Computed values

## Sc2S2Se in Immm, -1% uniaxial strain along [001]
DFT-r2SCAN results
calculated Eg: 1.58 eV